Computed values

[r²SCAN+rVV10] monoclinic MnSnS4 (P2/m, no. 10), ferromagnetic (100) sheets with alternating magnetization: density = 4.045 g/cm³, mean distance to the nearest neighbour = 2.411 Å
[r2SCAN meta-GGA] orthorhombic CdSnAs2 (cadmium tin diarsenide) (Pmm2, no. 25): density = 5.575 g/cm³, mean distance to the nearest neighbour = 2.639 Å; vs measured: CdSnAs2 (I-42d): density 5.66 g/cm³ (298 K, pycnometry)
[r2SCAN meta-GGA] Ag5Si3 (C2/m): density = 7.476 g/cm³, mean distance to the nearest neighbour = 2.567 Å, lattice constant a = 13.16 Å, lattice constant b = 2.767 Å, lattice constant c = 7.976 Å, β of the conventional cell = 107.5 °
[r2SCAN meta-GGA] tetragonal In4Ga2Sb3As3 (P-4m2, no. 115): density = 5.531 g/cm³, mean distance to the nearest neighbour = 2.644 Å, lattice constant a = 4.375 Å, lattice constant c = 18.65 Å, mean distance from the Sb site to its 4 nearest neighbours = 2.746 Å
[r2SCAN meta-GGA] MnFe11Ir4 (Pm-3m), +0.8% biaxial strain in the (001) plane: density = 11.54 g/cm³, mean distance to the nearest neighbour = 2.548 Å, shortest distance from Ir to its first shell of neighbours = 2.534 Å, longest distance from Ir to its first shell of neighbours = 2.573 Å, strain normal to the (001) plane = -0.983 %
[HSE06 hybrid DFT] tetragonal Cs5AuO2S (P4/mmm, no. 123): density = 4.604 g/cm³, mean distance to the nearest neighbour = 2.724 Å, lattice constant a = 5.868 Å, lattice constant c = 9.697 Å, mean distance from the S site to its 12 nearest neighbours = 3.929 Å
[DFT (PBEsol)] hexagonal EuMg5 (P6/mmm, no. 191): density = 2.880 g/cm³, mean distance to the nearest neighbour = 3.107 Å, lattice constant a = 6.044 Å, lattice constant c = 4.984 Å, mean distance from the Eu site to its 18 nearest neighbours = 3.774 Å; vs measured: EuMg5 (P63/mmc): density 2.7 g/cm³ (X-ray density, X-ray diffraction)
[r2SCAN meta-GGA] rhombohedral CuPbH6 (R-3m, no. 166): density = 6.303 g/cm³, mean distance to the nearest neighbour = 1.687 Å, lattice constant a = 4.389 Å, lattice constant c = 13.11 Å, mean distance from the Cu site to its 6 nearest neighbours = 1.561 Å
[r2SCAN meta-GGA] rhombohedral Ge7S5SeTe (R3m, no. 160): density = 4.623 g/cm³, mean distance to the nearest neighbour = 2.568 Å, lattice constant a = 3.840 Å, lattice constant c = 73.87 Å, mean distance from the Ge site to its 6 nearest neighbours = 2.855 Å
[r2SCAN meta-GGA] rhombohedral In2B2Al3Sb7 (R3m, no. 160): density = 5.053 g/cm³, mean distance to the nearest neighbour = 2.544 Å, lattice constant a = 4.264 Å, lattice constant c = 74.17 Å, mean distance from the B site to its 4 nearest neighbours = 2.482 Å
[r2SCAN meta-GGA] rhombohedral Na4BaAs2 (R-3m, no. 166): density = 3.337 g/cm³, mean distance to the nearest neighbour = 3.017 Å, lattice constant a = 4.994 Å, lattice constant c = 26.20 Å, mean distance from the Na site to its first shell of neighbours = 3.146 Å
[HSE06 hybrid DFT] cubic Bi2Ge2O7 (Fd-3m, no. 227), +1.2% uniaxial strain parallel to [001]: density = 8.567 g/cm³, mean distance to the nearest neighbour = 2.005 Å, shortest distance from O to its first shell of neighbours = 1.926 Å, longest distance from O to its first shell of neighbours = 2.199 Å, mean transverse strain = -0.353 %
[r²SCAN+D3(BJ)] monoclinic ZrTeSe4 (C2/m, no. 12): density = 5.528 g/cm³, mean distance to the nearest neighbour = 2.718 Å, lattice constant a = 13.96 Å, lattice constant b = 3.854 Å, lattice constant c = 6.814 Å, β of the conventional cell = 118.8 °
[DFT (PBEsol)] monoclinic Ag2MgSiSeTe3 (Cm, no. 8): density = 5.247 g/cm³, mean distance to the nearest neighbour = 2.510 Å, lattice constant a = 8.668 Å, lattice constant b = 8.757 Å, lattice constant c = 7.426 Å, β of the conventional cell = 125.0 °
[r²SCAN+rVV10] monoclinic Ge2ZnO3 (P21/m, no. 11): density = 5.056 g/cm³, mean distance to the nearest neighbour = 1.954 Å, lattice constant a = 5.427 Å, lattice constant b = 4.011 Å, lattice constant c = 7.839 Å, β of the conventional cell = 95.26 °
[DFT (PBEsol)] trigonal Hf2TiAl3C2 (P3m1, no. 156): density = 7.208 g/cm³, mean distance to the nearest neighbour = 2.321 Å, lattice constant a = 3.075 Å, lattice constant c = 14.34 Å, mean distance from the Al site to its 3 nearest neighbours = 2.067 Å